DFT results

crystal  system  method  remark  ΔV_dopant (electron energy, SiO2 − Si) [eV]
B in place of Si at the interface of SiO2 on Si(110), graded model  1.59×10¹⁴ per cm²  r2SCAN  a nearly equal site gives another shift; includes band bending; an idealized interface; this method failed its lab check  0.42